DFT results

formula, system, functional, remark, result
elementary step BHF* + * → BF* + H* on Pt(111), -, harmonic transition-state theory on RPBE//rev-vdW-DF2, the saddle is mainly another motion than the bond's breaking, "log10(k1/s⁻¹), forward step, T = 200 °C 11.3; log10(k1/s⁻¹), forward step, T = 300 °C 11.5; log10(k1/s⁻¹), forward step, T = 400 °C 11.6; log₁₀(k_−1/s⁻¹), reverse step, per site with θ = 1 for each reacting adsorbate, T = 300 °C 0.4"
Fe in place of Ti paired with a vacancy of O at the head-to-tail 90° domain wall on (101) in tetragonal PbTiO3, "charge +1, defect at (0.5, 0.5, 0.5) and (0.5, 0.5, 0) of the non-polar parent's cell, one defect per 89 Å² of wall", PBEsol on r²SCAN+rVV10 geometries, not checked against measurements; a lower bound, "ΔE‡ for motion of the undefected domain wall, same area of wall 0.047 eV"